We ran DD-r²SCAN on H at an interstitial site (Hᵢ) in theta-Al₂O₃ (C2/m) (total spin moment of 0 μB in the +1 charge state and 1 μB in the 0 charge state) (remark: one charge is never the lowest (negative U); from an extrapolated curve; such values missed their lab check) and found that its reorganisation energy λ for q = 0, starting at the q = +1 equilibrium geometry is 2.76 eV and its Huang-Rhys parameter for charge state 0, from the relaxed geometry of charge state +1 is 35.
When Au at an interstitial site (Auᵢ) in GaAs (spin magnetic moments of 1 and 0 μB in charge states 0 and -1, respectively, metastable in charge state -1) is calculated with DFT-r2SCAN (remark: one charge is never the lowest (negative U); this method missed its lab check), the acceptor ionization energy (0/-1) is 0.87 eV and the (0/-1) level's depth below the conduction band minimum is 0.09 eV.